DFT results

compound, case, theory, result
adsorbed cyclo[CH₂CH₂CH₂CH₂CH₂] on Al-terminated ZrAl₃(110) in the D0₂₃ structure, -, rev-vdW-DF2, longest intra-adsorbate C-C bond length 1.55 Å
Cu(CH3N(CH3)CH2C(CH3)O)(dmap) adsorbed on Al/Cu-terminated η2-CuAl(001) (axes b < c < a), dmap: 1-dimethylamino-2-propoxide, rev-vdW-DF2, longest intra-adsorbate C-C bond length 1.55 Å; intra-adsorbate Cu–O bond length 2.21 Å; longest C–O bond in the adsorbed species 1.45 Å; longest C–N bond in the adsorbed species 1.50 Å; intra-adsorbate Cu–N bond length 2.17 Å
Ti(CH3)Cp2 adsorbed on N/Ti-terminated TiN(100), -, rev-vdW-DF2, longest intra-adsorbate C-C bond length 1.47 Å
BHOC(CH₃)(CHC(CH₃)(O)) adsorbed on the Pt (111) facet, -, rev-vdW-DF2, longest intra-adsorbate C-C bond length 1.53 Å